Compound & Theory & Remark & Result \\
\hline
1L-PtSe2/titanium nitride (110) & r²SCAN+rVV10 & the sheet didn't stay whole & unrelaxed work of separation 1.565 J/m²; spacing 2.486 Å; work function of the contact 3.100 eV; change of vacuum level on adding the sheet 1.711 eV \\
niobium monoboride contact to AlGaSb2(110) & DFT-r2SCAN & - & interface energy 1.25 J/m² \\